First-principles data

At the HSE06 hybrid DFT level, Hf-site Nb neighboring the H interstitial in m-HfO₂ (charge -1, spin 1/2, about C1 symmetry, nucleus: O with 3 Hf at 2.14 to 2.19 Å, 1 Nb at 2.25 Å and 1 H at 2.26 Å, 2.25 Å from the atom with the most spin) shows a principal ¹⁷O hyperfine value (smallest in size) of -1.78 MHz, a principal ¹⁷O hyperfine value (middle in size) of 3.46 MHz, a principal ¹⁷O hyperfine value (largest in size) of 5.88 MHz and a core-polarization part of the isotropic ¹⁷O hyperfine coupling of 0.05 MHz.